Calculations on CsBe₂ScF₈ in R-3 with r²SCAN shifted to the HSE06 gap yield a refractive index at 589 nm (E ⊥ c) of 1.40 and a nc(589 nm) of 1.41.
Calculations on C₂₈H₂₈Cl₆Fe₂N₄O₂S₂ in P-1 with r²SCAN+rVV10 shifted to the HSE06 gap yield a 589 nm refractive index for polarization 31° off the c-axis of 1.79, a refractive index at 589 nm in a direction 33° from the b axis of 1.80 and a refractive index at 589 nm in a direction 61° from the b axis of 1.89.
With r²SCAN+rVV10 shifted to the HSE06 gap, we obtain for C10H10N2O8 in P-1 a refractive index at 589 nm in a direction 51° from the b axis of 1.53, a refractive index at 589 nm in a direction 46° from the b axis of 1.94 and a 589 nm refractive index for polarization 28° off the c-axis of 2.06.
With r²SCAN shifted to the HSE06 gap, we obtain for NaAcOsO₆ in P312 a refractive index at 589 nm (E ⊥ c) of 2.75 and a nc(589 nm) of 2.91.
With r²SCAN+U shifted to the HSE06 gap, we obtain for MgNiFeO(PO₄)₂ in Pnma a n (E ∥ a, λ = 589 nm) of 1.53, a refractive index nb at 589 nm of 1.14 and a nc(589 nm) of 1.36.
Calculations on Tl₃TmSc₂Se₆ in C2/m with r²SCAN+rVV10 shifted to the HSE06 gap yield a n (E ∥ a, λ = 589 nm) of 3.15, a refractive index nb at 589 nm of 3.16 and a refractive index along c* at a wavelength of 589 nm of 3.39.
With r²SCAN+rVV10 shifted to the HSE06 gap, we obtain for Rb₂Mg₂BiAs in P4mm a refractive index at 589 nm (E ⊥ c) of 3.16 and a nc(589 nm) of 3.24.
With r²SCAN+rVV10 shifted to the HSE06 gap, we obtain for CsLiCeS₃ in P2₁/m a refractive index at 589 nm in a direction 27° from the a axis of 2.19, a refractive index nb at 589 nm of 2.55 and a 589 nm refractive index for polarization 46° off the c-axis of 2.57.
With r²SCAN+rVV10 shifted to the HSE06 gap, we obtain for Tl2AgAlCl6 in P-3m1 a refractive index at 589 nm (E ⊥ c) of 1.95 and a nc(589 nm) of 1.96.
Calculations on C₈H₈O in P2₁/c with r²SCAN+rVV10 shifted to the HSE06 gap yield a 589 nm refractive index for polarization 8° off the c-axis of 1.61, a refractive index nb at 589 nm of 1.78 and a refractive index at 589 nm nearly normal to the bc plane of 1.94.
Calculations on Bi₂Ti₂O₇ (bismuth pyrotitanate) in C2/m with r²SCAN shifted to the HSE06 gap + SOC yield a refractive index nb at 589 nm of 2.32, a refractive index at 589 nm in a direction 38° from the a axis of 2.34 and a 589 nm refractive index for polarization 31° off the c-axis of 2.39.
Calculations on Rb₂Mg₃GeP₄ in C222 with r²SCAN+rVV10 shifted to the HSE06 gap yield a n (E ∥ a, λ = 589 nm) of 2.97, a refractive index nb at 589 nm of 2.83 and a nc(589 nm) of 2.98.
With r²SCAN shifted to the HSE06 gap, we obtain for Ba₃(UO₂)₂(As₂O₇)(AsO₄)₂ in C2/c a refractive index at 589 nm in a direction 41° from the a axis of 1.77, a refractive index nb at 589 nm of 1.79 and a 589 nm refractive index for polarization 36° off the c-axis of 1.85.
With r²SCAN+rVV10 shifted to the HSE06 gap, we obtain for Ca2PbCl6 in P-31m a refractive index at 589 nm (E ⊥ c) of 1.85 and a nc(589 nm) of 1.82.
With r²SCAN shifted to the HSE06 gap, we obtain for CaFe2O4-type strontium yttrium oxide a n (E ∥ a, λ = 589 nm) of 1.92, a refractive index nb at 589 nm of 1.95 and a nc(589 nm) of 1.94.
With r²SCAN+rVV10 shifted to the HSE06 gap, we obtain for C₈H₁₆BaN₄O₉S₂ in P-1 a refractive index at 589 nm in a direction 50° from the b axis of 1.57, a refractive index at 589 nm in a direction 35° from the a axis of 1.95 and a 589 nm refractive index for polarization 17° off the c-axis of 1.98.
Calculations on C10H18N2O2 in P-1 with r²SCAN+rVV10 shifted to the HSE06 gap yield a refractive index at 589 nm in a direction 44° from the b axis of 1.54, a refractive index at 589 nm in a direction 29° from the a axis of 1.60 and a 589 nm refractive index for polarization 49° off the c-axis of 1.72.
Calculations on K₃Sr₂BiO₆ in C2/m with r²SCAN shifted to the HSE06 gap yield a refractive index along c* at a wavelength of 589 nm of 1.87, a n (E ∥ a, λ = 589 nm) of 1.93 and a refractive index nb at 589 nm of 1.93.
With r²SCAN+rVV10 shifted to the HSE06 gap, we obtain for C₁₂H₁₂Br₂N₂Zn in P-1 a refractive index at 589 nm in a direction 38° from the a axis of 1.69, a 589 nm refractive index for polarization 38° off the c-axis of 1.81 and a refractive index at 589 nm in a direction 52° from the b axis of 1.88.
With r²SCAN shifted to the HSE06 gap, we obtain for FeOsTe4 in P2/m a refractive index nb at 589 nm of 4.78, a refractive index at 589 nm in a direction 37° from the a axis of 5.17 and a 589 nm refractive index for polarization 37° off the c-axis of 5.39.
Calculations on SbP₂O₇ in P2₁ with r²SCAN shifted to the HSE06 gap yield a 589 nm refractive index for polarization 23° off the c-axis of 0.08, a refractive index nb at 589 nm of 0.06 and a refractive index at 589 nm in a direction 42° from the a axis of 1.41.
With r²SCAN shifted to the HSE06 gap, we obtain for PtInF₆ in P-1 a 589 nm refractive index for polarization 49° off the c-axis of 1.68, a refractive index at 589 nm in a direction 35° from the b axis of 1.69 and a 589 nm refractive index for polarization 57° off the c-axis of 1.75.
With r²SCAN shifted to the HSE06 gap, we obtain for CaCeN2 in R-3m a refractive index at 589 nm (E ⊥ c) of 3.27 and a nc(589 nm) of 2.87.
Calculations on Na₅PaS₅ in C2/m with r²SCAN shifted to the HSE06 gap yield a refractive index at 589 nm in a direction 9° from the a axis of 2.16, a refractive index at 589 nm nearly normal to the ab plane of 2.18 and a refractive index nb at 589 nm of 2.20.
Calculations on Ca₁₁(CN₂)₂N₆ in P4₂/mnm with r²SCAN shifted to the HSE06 gap yield a refractive index at 589 nm (E ⊥ c) of 2.55 and a nc(589 nm) of 2.26.
Calculations on Tl₄InI₅ in I4/m with r²SCAN+rVV10 shifted to the HSE06 gap yield a refractive index at 589 nm (E ⊥ c) of 2.71 and a nc(589 nm) of 2.72.
Calculations on Fe₂O₂(TeO₃) in P2₁/c with r²SCAN+U shifted to the HSE06 gap yield a refractive index nb at 589 nm of 2.28, a refractive index n at 589 nm for polarisation normal to (100) of 2.29 and a nc(589 nm) of 2.34.
With r²SCAN+U shifted to the HSE06 gap, we obtain for Rb2UIBr5 in Cm a refractive index nb at 589 nm of 1.80, a 589 nm refractive index for polarization 3° off the c-axis of 1.81 and a refractive index at 589 nm nearly normal to the bc plane of 1.84.
With r²SCAN+rVV10 shifted to the HSE06 gap, we obtain for KVPS₅ in C2/m a refractive index at 589 nm in a direction 36° from the a axis of 2.44, a 589 nm refractive index for polarization 45° off the c-axis of 2.54 and a refractive index nb at 589 nm of 2.63.
Calculations on C8H10MnN12 in P-1 with r²SCAN+rVV10 shifted to the HSE06 gap yield a refractive index at 589 nm nearly normal to the bc plane of 1.54, a 589 nm refractive index for polarization 34° off the c-axis of 1.81 and a refractive index at 589 nm in a direction 23° from the b axis of 2.26.
With r²SCAN+U+rVV10 shifted to the HSE06 gap, we obtain for CsLiFe₂Br₈ in C2/m a refractive index at 589 nm in a direction 39° from the a axis of 1.97, an index of refraction at 589 nm for light polarized almost perpendicular to the ac-plane of 1.98 and a 589 nm refractive index for polarization 50° off the c-axis of 2.01.
Calculations on C₁₀H₂₄N₂O₄ in C2/m with r²SCAN+rVV10 shifted to the HSE06 gap yield a 589 nm refractive index for polarization 35° off the c-axis of 1.48, a refractive index nb at 589 nm of 1.53 and a refractive index at 589 nm in a direction 11° from the a axis of 1.58.